DFT results

DFT-PBEsol predicts that asymmetric Σ3 (11-1)/(-1-15) tilt boundary about [1-10] in face-centred cubic gold (remark: the same calculation in r2SCAN missed its lab check; a lower structure may exist) has a γ_GB of 0.415 J/m^2.

PBE0-D3(BJ) predicts that the gas-phase reaction V(NtBu)(OMe)3 → V(NtBu)(OMe)2 + OMe has an interatomic distance from vanadium to the oxygen atom of the leaving ligand in the reactant of 1.769 angstrom, a cumulative Wiberg-Mayer bond order of the leaving ligand to the remaining fragment of 0.90, a relaxed force constant of the breaking bond of 379 N/m, a Q_Bader(L), L = leaving ligand, reactant geometry of -0.54 e and a ΔE_elec for dissociation into unrelaxed fragments of 386 kJ mol⁻¹.

CCSD(T)//ωB97X-D3(BJ) predicts that the gas-phase ion-pair formation e⁻ + SeH(tBu) → SeH⁻ + tBu⁺ + e⁻ (remark: not checked against measurements) has a minimum energy thermochemically required for the reaction at 0 K of 7.25 eV.

DFT (r2SCAN) gives H trapped at a vacancy of Ti in Ti2N [P42/mnm] (H next to 3 Ti and 1 N) a H Bader charge of -0.66 e and a QTAIM atomic basin volume of H of 7.0 Å3.

r2SCAN molecular dynamics predicts that a struck Si lattice atom in cubic Si [#227] (bonded to 4 Si, 144-atom cell at 0 K, kicked along [-0.46 -1 -0.53], 60° from pointing at a bonded neighbour, on a line that passes 0.8 Å from the Si atom 4.4 Å ahead) has a highest kinetic energy reached by any atom except the primary knock-on atom after a recoil of 6.91 eV of 2.3 eV, a highest kinetic energy reached by any atom except the primary knock-on atom after a recoil of 8.29 eV of 2.2 eV, a highest kinetic energy reached by any atom except the primary knock-on atom after a recoil of 9.95 eV of 2.8 eV, a highest kinetic energy reached by any atom except the primary knock-on atom after a recoil of 11.9 eV of 2.1 eV, a highest kinetic energy reached by any atom except the primary knock-on atom after a recoil of 13.1 eV of 0.6 eV and a highest kinetic energy reached by any atom except the primary knock-on atom after a recoil of 14.3 eV of 0.9 eV.

scalar-relativistic MP2 gives an isolated neutral Ga–Cd atom pair (lowest electronic state found, classical scattering by the repulsive part of the potential, by centre-of-mass energy) (remark: not checked against measurements) a σ_m at 100 eV of 4.45 Å² and a σ_m at 300 eV of 2.87 Å².

DFT (r2SCAN) gives hexagonal As1 La1 Pd1 [#194] (r2SCAN structure) a ⟨v_F⟩ of 3.63 ×10⁵ m/s.

ωB97M-V/C-PCM//B3LYP-D4 predicts that the aqueous reaction Si(NH2)3(NHSiH3) + H2O → SiH3(NH2) + Si(OH)(NH2)3 (undissociated molecules at 1 mol/L in pure water, no explicit solvent) (remark: checked against only a few measurements) has a G(products) − G(reactants) at 25 °C of -43.5 kJ mol⁻¹.

DFT (r2SCAN) gives the 12 O atoms (those within 4 Å of the defect) at interstitial H (charge -1; as H on metal; nearest metals Ga at 1.6 Å, Ga at 2.6 Å, In at 2.7 Å, Zn at 2.9 Å and Ga at 3.0 Å) in a-InGaZnO₄ (remark: not checked against measurements; a learned potential made the glass; usually not the lowest form at this charge; without the cell's charged background, about 0.2 eV higher per unit of positive charge) an average initial-state O 1s core-level binding energy shift relative to the same atoms in the defect-free structure of -0.21 eV.

r2SCAN+rVV10 predicts that wurtzite GaN co-doped with Li (8.33% of cation sites) and Si (16.7% of cation sites) (stress-free, one quasi-random Ga36Si8Li4N48 cell) (remark: this method missed its lab check) has an electronic dielectric constant in the basal plane of 5.11 and an optical dielectric constant along the c-axis of 5.26.

HSE06 on r2SCAN+rVV10 geometries predicts that P42/nmc-phase Hf₀.₅Zr₀.₅O₂ whose cation sites are 3.12% Ca and whose O sites are 1.56% vacant, the vacancies compensating the dopant (clamped to the polar phase's (001) plane at -3% biaxial strain, in its own lowest orientation, one quasi-random Zr16Hf15CaO63 cell) (remark: the same calculation in r2SCAN+rVV10 missed its lab check) has an energy relative to the polar orthorhombic Pca2_1 film of 1.6 meV per formula unit.

r2SCAN+rVV10 gives ZnEt2 adsorbed on fluorinated anatase TiO2(101), with 5.2 terminal F and 5.2 bridging F per nm² (coverage 0.86 per nm², intact) (remark: the gap nearly closes, so it's sensitive to the cell and method) a shortest Zn-F bond length between adsorbate and surface of 2.08 angstrom, a maximum change in Zn–C bond length upon adsorption of 0.113 angstrom and a maximum change in C–C bond length upon adsorption of -0.030 angstrom.